- Pb2Ti3O8 (C2/m): r2SCAN+rVV10 net moment 0.00 μB per atom
- Mn2Ni (I4/mmm): DFT-r2SCAN density 7.13 g/cm³, energy above competing phases 4 meV/atom, cohesive energy 3.90 eV/atom, states at Fermi level 0.72 per eV per atom
- AgCuSe2 (C2/m): r2SCAN+rVV10 shear modulus 13 GPa, Young's modulus 35 GPa
- (001) Mg3Cu3Ga8 surface (Immm): DFT-r2SCAN surface energy 0.82 J/m²
- Mn2Co3Al (P-3m1): DFT-r2SCAN energy of formation -0.27 eV per atom
- Ge3Se4 (C2/m): r2SCAN+rVV10 energy of formation -0.16 eV per atom
- AgCr5S8 (P21/m): DFT-r2SCAN shear modulus 25.3 GPa, Young's modulus 67 GPa
- Sc2GeSe (R-3m): a learned potential, harmonic, on a structure that the potential relaxed and DFT didn't lowest optical phonon at Γ (negative if imaginary) by a learned potential 150 cm⁻¹, highest phonon at Γ without the LO shift by a learned potential 257 cm⁻¹, lowest phonon among the waves that double the cell (negative if imaginary) by a learned potential 84 cm⁻¹, most imaginary phonon (negative, or 0 if there is none) by a learned potential 0 cm⁻¹, top of the phonon spectrum by a learned potential 288 cm⁻¹, mean phonon frequency by a learned potential 180 cm⁻¹
- MgHgSn2P4 (I-4): DFT-r2SCAN mass that the first step takes up as O2 1.4 %
- TaMnCo4 (F-43m): DFT-r2SCAN bulk modulus 199 GPa
- orthorhombic CrVO4 (Cmcm): r2SCAN+U bulk modulus 109 GPa [measured: bulk modulus = 63 GPa (CrVO4-type)]
- Ti8O13 (R-3): r2SCAN+U bulk modulus 162 GPa
- Fe3Ni4Al (I4/mmm): PBEsol+DMFT at 600 K with a fixed double counting magnetic ions' share of the states at the poorer edge of the gap by DMFT, taken as 0 if there is no gap or a wide band sets it 0.00 %, mean lasting moment of the Fe atoms by DMFT 2.27 μB
- Ca(SCN)2 (C2/c): derived from diffusion Monte Carlo on cohesion (with LDA's fixed nodes) and from the RPA on formation and cohesion (on r2SCAN's orbitals) shortfall of the RPA's cohesive energy 0.27 eV per atom
- Sr2ScF7 (P21/c): r2SCAN+rVV10 bulk modulus 81 GPa
- Cu2CdSiSe4 (Pmn21): DFT-r2SCAN energy of formation -0.48 eV per atom